* (010)-oriented Ba$_{2}$Br$_{2}$CN$_{2}$ surface (C2/m, monoclinic), slab thickness = 11.5 Å: GGA-PBEsol ionization potential 4.64 eV
* La2NSeF (C2/m), (110) surface, 3.8 Å film: HSE (remark: doubtful: the cells may differ in a second way, such as a distortion that only some of them made, so their differences needn't come from the stated change) ionization potential 4.11 eV
* (11$\bar{2}$0)-oriented ordered Cd$_{0.8}$Zn$_{0.2}$S$_{0.2}$Te$_{0.8}$ surface (R3m, rhombohedral), slab thickness = 6.6 Å: GGA-PBEsol ionization potential 5.35 eV
* MgSnSb2 (I-42d), (110) surface, 6.9 Å film: HISS ionization potential 5.38 eV